1. Ca1 Fe2 O12 Si4 (C2, no. 5): r2SCAN+U C44 65.8 GPa, C55 56.8 GPa, C66 73.5 GPa, C15 15.5 GPa, C25 10.5 GPa, C35 8.3 GPa
2. Ag3SnTe3 (R-3): r2SCAN+rVV10 Bader partial charge averaged over Ag sites 0.14 e, Bader partial charge averaged over Sn sites 0.79 e, Bader partial charge averaged over Te sites -0.40 e